Calculated properties

| Formula | Space group | Case | Functional | Remark | Result |
|---|---|---|---|---|---|
| Ba2P | Fm-3m | - | AM05 | - | D(E) averaged from about 0.2 eV below to about 0.2 eV above EF 0.770 states/eV per atom; mean Fermi speed 3.487 10⁵ m/s |
| GaAlBNAs2 | Cm | - | HSE06 | - | atomic volume 15.7 Å^3/atom |
| Cu4Ti3Ge2 | P-62m | - | MACE-MPA-0 (machine-learned potential) | - | lowest ω_opt(Γ) (< 0 if imaginary) 90.88 1/cm |
| Cd3Zr2 | P4/nmm | at the lattice parameters of Zr2Au3 | r2SCAN | - | avg. NN distance rNN 2.919 angstrom; avg. 1NN shell distance (Cd site) 3.024 angstrom |
| LuHBr2 | P63/mmc | - | rVV10 | - | hole effective mass (harmonic mean over directions) 1.048 m_e; GH 18.42 GPa; Hill-averaged Young's modulus 46.55 GPa; elastic constant C11 101.2 GPa; elastic constant C12 27.98 GPa |
| 9R perovskite BaSiO3 | - | under biaxial strain of -1.2% in the (11-20) plane | PBEsol | without LO-TO splitting | top zone-centre optical mode 814 1/cm |
| ordered Cd0.25Hg0.375Zn0.375S | P3m1 | - | Stillinger-Weber (force field) | - | atomic volume 22.9 Å^3/atom |
| Cu2ZrSc3 | P4/mmm | under biaxial strain of -2.4% in the (001) plane | HSE06 | - | atomic volume 19.1 Å^3/atom |
| Y2Se3 | R-3m | - | rev-vdW-DF2 | - | theoretical lowest direct band-gap energy E_dir 2.192 eV |
| Pd2Ti | I4/mmm | uniaxial strain ∥ [100]: +2% | HSE06 | - | atomic volume 15.1 Å^3/atom |
| NiLuF6 | R-3 | at the lattice parameters of LuRhF6 | PBEsol+U | - | maximum atom-resolved spin moment 2.378 μ_B |
| YLa2O3 | P-3m1 | - | MACE-MPA-0 (machine-learned potential) | - | lowest ω_opt(Γ) (< 0 if imaginary) 97.06 1/cm |
| Al5N2P2As | R3m | uniaxial strain ∥ [1-100]: -2% | PBEsol | - | D(E) averaged from about 0.2 eV below to about 0.2 eV above EF 0.084 states/eV per atom; ΔE vs. the undeformed cell 2.250 meV/atom; uniaxial tensile stress (negative in compression) -2.231 GPa |
| ordered SrSe0.5S2.5 | P1 | - | PBEsol | - | theoretical energy gap 0.76 eV |
| CdCu4Sc | F-43m | - | PBEsol | without LO-TO splitting | top zone-centre optical mode 315 1/cm |
| ordered CsCuClI0.5Br0.5 | Amm2 | - | MACE-MPA-0 (machine-learned potential) | - | atomic volume 33.6 Å^3/atom |
| Rh4V | I4/m | - | PBEsol | - | D(E) averaged from about 0.2 eV below to about 0.2 eV above EF 1.109 states/eV per atom; GH 143.1 GPa; Hill-averaged Young's modulus 367.5 GPa; elastic constant C11 455.4 GPa; elastic constant C12 173.2 GPa; elastic constant C13 226.2 GPa |
| SrH2PbO2BrCl | Cm | - | r2SCAN | - | lowest ω_opt(Γ) (< 0 if imaginary) 51.48 1/cm; average ε∞ 3.530; n_avg (long-wavelength limit, mean over directions) 1.879 |
| ZnIrTaMg | F-43m | - | r2SCAN+rVV10 | - | atomic volume 15.4 Å^3/atom |
| CdBaO2 | P3121 | - | PBEsol0 | - | theoretical lowest direct band-gap energy E_dir 3.742 eV; GH 20.08 GPa; Hill-averaged Young's modulus 55.72 GPa; elastic constant C11 117.0 GPa; elastic constant C12 81.56 GPa; elastic constant C13 61.54 GPa |
| PbSn2Te3 | P6322 | - | PBEsol | - | enthalpy of formation -0.26 eV per atom |
| ordered Na0.75Li1.25Te | P-43m | - | PBEsol | - | bulk modulus 24 GPa |
| Sr2OIBr | Ima2 | - | PBEsol | - | transverse sound velocity vt of the polycrystalline aggregate 1.420 km/s; Debye temperature from elastic wave velocities 155.0 K |
| VNi2Ag | P4/mmm | - | PBEsol | - | bulk modulus 184 GPa |